Simulation summary

DFT (PBEsol) run on Ti2TaSi6 (C222), Nb substituting for Ta, 1 in 4 finished: energy of substitution = -0.17 eV
DFT (r2SCAN) run on CaAu4Al8Si (P4mm, tetragonal), point defect V_Au^0 (site 3 of 4), 28-atom simulation cell finished: electronic DOS in a window of about ±0.4 eV centered on the Fermi energy = 0.272 states/eV per atom
DFT (r2SCAN) run on Ca2Ta3NbRu6 (I4mm, tetragonal) finished: ΔH_f = -0.32 eV atom⁻¹
DFT (r2SCAN) run on Ta3Nb2C2N3 (P3m1, trigonal), point defect Ru_Ta (site 1 of 3), substituted fraction x = 1/12 finished: electronic DOS in a window of about ±0.4 eV centered on the Fermi energy = 0.324 states/eV per atom
SOGGA run on Hf2ZrSeTe5 (P3m1, trigonal), point defect Nb_Hf (next to 6 Te), substituted fraction x = 1/8 (remark: doubtful: it includes the strain energy of another functional's geometry) finished: energy of substitution = 1.18 eV
DFT (r2SCAN) run on V5Mo(100) slab (Cmmm, orthorhombic), 8.5 Å thin film finished: work function Φ = 4.78 eV
PET-OMat-S (machine-learned potential) run on CoPdNi2 (R3m) finished: VRH shear modulus G = 80.37 GPa, E_Hill = 211.1 GPa, C11 = 312.6 GPa, C12 = 141.8 GPa, C13 = 113.0 GPa, C33 = 334.1 GPa
r²SCAN+SOC run on Ti2PtPdIn2 (P-6m2, hexagonal), point defect Pb_In (next to 3 Pd, 2 Pt and 6 Ti), substituted fraction x = 1/12 finished: electronic DOS in a window of about ±0.4 eV centered on the Fermi energy = 0.709 states/eV per atom